{"formula": "uncovered (111) face of iridium", "case": "Si atom (in C3H9Si; bonded to 3 C, and to Ir of the surface) of reacted SiMe3Cl (split into C3H9Si (on Ir) and Cl (on Ir)), coverage 0.98 per nm²", "xc": "PBEsol ΔSCF on r2SCAN+rVV10 geometries", "remark": "not checked against measurements; other products may be lower", "work-function-corrected Si 2p3/2 BE shift (adsorbate-free surface Φ added) relative to Si bonded to 3 C and Cl in gas-phase TMSCl [eV]": -2.33}
{"formula": "uncovered (110) face of molybdenum", "case": "Si atom (bonded to 4 Mo of the surface) of reacted SiCl2 (split into Si (on Mo) and 2 × Cl (on Mo)), coverage 0.89 per nm²", "xc": "PBEsol ΔSCF on r2SCAN+rVV10 geometries", "remark": "not checked against measurements; other products may be lower", "XPS chemical shift of Si 2p3/2 vs. Si bonded to 2 Cl in SiCl2(g) (adsorbate-free surface work function added) [eV]": -6.08}
{"formula": "amorphous SiO2 with 4.1 Si-CH3 per nm²", "case": "Si atom (in a molecule with no bond to the surface; bonded to 4 O) of intact adsorbed Si(OEt)4, coverage 0.69 per nm²", "xc": "HSE06 ΔSCF on r2SCAN+rVV10 geometries", "remark": "not checked against measurements; one small patch, and a learned potential made the glass", "core-level Si 2p3/2 binding-energy shift (relative to Si bonded to 4 O in gaseous Si(OEt)4) [eV]": -0.62}
{"formula": "Al2O3 (amorphous, 7.2 surface F per nm²)", "case": "Si atom (bonded to N and 3 C) of intact adsorbed SiMe3(NMe2), coverage 0.90 per nm²", "xc": "PBEsol ΔSCF on r2SCAN+rVV10 geometries", "remark": "not checked against measurements; one small patch, and a learned potential made the glass; the surface is metastable, as it has a lower form; a bond of the surface opens", "EB(Si 2p3/2) − EB(Si 2p3/2, Si bonded to N and 3 C in SiMe3(NMe2) gas) [eV]": 1.41}
{"formula": "(2×2)-O/Ru(0001) (0.25 ML, hcp hollow)", "case": "Si atom (bonded to 4 Cl) of intact adsorbed SiCl4, coverage 0.99 per nm²", "xc": "RPBE ΔSCF on r2SCAN+rVV10 geometries", "remark": "not checked against measurements; at best metastable, as a reacted form is lower", "XPS chemical shift of Si 2p3/2 vs. Si bonded to 4 Cl in SiCl4(g) (adsorbate-free surface work function added) [eV]": -1.75}
{"formula": "InGaZnO4 (amorphous, bare surface)", "case": "Si atom (bonded to 3 H and N; Si-N 1.74 Å) of intact adsorbed trisilylamine, coverage 0.86 per nm²", "xc": "r2SCAN ΔSCF on r2SCAN+rVV10 geometries", "remark": "not checked against measurements; one small patch, and a learned potential made the glass; at best metastable, as a reacted form is lower", "Si 2p3/2 XPS chemical shift vs. the Si atom bonded to 3 H and N in the free SiH3(NSi2H6) molecule [eV]": -0.17, "initial-state part of the Si 2p3/2 shift (relative to Si bonded to 3 H and N in gaseous SiH3(NSi2H6)) [eV]": 1.15, "final-state (screening) part of the Si 2p3/2 shift (relative to Si bonded to 3 H and N in gaseous SiH3(NSi2H6)) [eV]": -1.32}
{"formula": "bare, unpassivated NiSi(010) (space group No. 62, Pnma setting, b shortest)", "case": "Si atom (in H7NSi3; bonded to 2 H and N, and to Ni of the surface) of reacted trisilylamine (split into H7NSi3 (on Ni and Si), H (on Si) and H (on Ni)), coverage 0.89 per nm²", "xc": "r2SCAN ΔSCF on r2SCAN+rVV10 geometries", "remark": "not checked against measurements; the thin slab distorts; the surface is metastable, as it has a lower form; other products may be lower", "Si 2p3/2 CLS (reference: Si bonded to 3 H and N in SiH3(NSi2H6) gas, WF of the adsorbate-free surface added) [eV]": -2.09, "initial-state part of the Si 2p3/2 shift (relative to Si bonded to 3 H and N in gaseous SiH3(NSi2H6), after adding the adsorbate-free surface's work function) [eV]": 0.90, "final-state (screening) part of the Si 2p3/2 shift (relative to Si bonded to 3 H and N in gaseous SiH3(NSi2H6), after adding the adsorbate-free surface's work function) [eV]": -2.99}
{"formula": "clean (110)-oriented RuAl surface", "case": "Si atom (bonded to 2 H, and to 2 Ru and 2 Al of the surface) of intact adsorbed SiH3, coverage 1.00 per nm²", "xc": "PBEsol ΔSCF on r2SCAN+rVV10 geometries", "remark": "not checked against measurements; partly dissociated, with a bond stretched by over 18%; at best metastable, as a reacted form is lower", "XPS chemical shift of Si 2p3/2 vs. Si bonded to 4 H in SiH4(g) (adsorbate-free surface work function added) [eV]": -2.78}
{"formula": "pristine C54 TiSi2(001)", "case": "Si atom (bonded to 4 F, and to Si of the surface) of intact adsorbed SiF4, coverage 0.64 per nm²", "xc": "PBEsol ΔSCF on r2SCAN+rVV10 geometries", "remark": "not checked against measurements; the thin slab distorts; the surface is metastable, as it has a lower form; a bond of the surface opens", "XPS chemical shift of Si 2p3/2 vs. Si bonded to 4 F in SiF4(g) (adsorbate-free surface work function added) [eV]": -5.10}
{"formula": "hydroxylated (-111) surface of monoclinic HfO2 with 2.3 terminal and 2.3 bridging OH groups per nm²", "case": "Si atom (in Cl5Si2; bonded to 2 Cl and Si, and to 2 O of the surface) of the adsorbed product of the step O-H* + Si2Cl6 → O-Si(SiCl3)Cl2* + HCl (SiCl3 = trichlorosilyl), coverage 0.76 per nm²", "xc": "PBEsol ΔSCF on r2SCAN+rVV10 geometries", "remark": "not checked against measurements; the product may have lower forms", "Si 2p3/2 XPS chemical shift referenced to the Si atom bonded to Si and 3 Cl in the free Si2Cl6 molecule [eV]": -2.36}
{"formula": "Si(100)-(2×1), with one H on each dimer atom", "case": "Si atom (in Cl5Si2; bonded to 3 Cl and Si) of the adsorbed product of the step Si-H* + Si2Cl6 → Si-Si(SiCl3)Cl2* + HCl (SiCl3 = trichlorosilyl), coverage 0.85 per nm²", "xc": "r2SCAN ΔSCF on r2SCAN+rVV10 geometries", "remark": "not checked against measurements; the product may have lower forms", "Si 2p3/2 XPS chemical shift referenced to the Si atom bonded to Si and 3 Cl in the free Si2Cl6 molecule [eV]": -1.74, "ΔBE_initial-state(Si 2p3/2) vs. Si bonded to 3 Cl and Si in Si2Cl6(g) [eV]": -0.39, "final-state contribution to the Si 2p3/2 core-level shift relative to Si bonded to 3 Cl and Si in gas-phase Si2Cl6 [eV]": -1.35}
{"formula": "(0001) face of beta-Si3N4 bearing 6.0 NH2 and 6.0 NH species per square nanometre", "case": "Si atom (in Cl2H2NSi; bonded to N and 2 Cl, and to N of the surface) of the adsorbed product of the step N-SiCl3* + NH3 → N-SiCl2(NH2)* + HCl (earlier: SiCl4 binds at N-H and loses Cl as HCl), coverage 0.67 per nm²", "xc": "PBEsol ΔSCF on r2SCAN+rVV10 geometries", "remark": "not checked against measurements; the product may have lower forms", "Si 2p3/2 binding energy shift relative to Si bonded to 4 Cl in gas-phase SiCl4 [eV]": -3.73}
{"formula": "Si0.5Ge0.5(100)(2×1) surface with one hydrogen atom bonded to each end of every dimer", "case": "Si atom (in C3H9Si; bonded to 3 C, and to Si of the surface) of the adsorbed product of the step Si-H* + SiMe3(NMe2) → Si-SiMe3* + HNMe2, coverage 0.82 per nm²", "xc": "HSE06 ΔSCF on r2SCAN+rVV10 geometries", "remark": "not checked against measurements; one random arrangement of the alloy; the product may have lower forms", "EB(Si 2p3/2) − EB(Si 2p3/2, Si bonded to N and 3 C in SiMe3(NMe2) gas) [eV]": -1.39}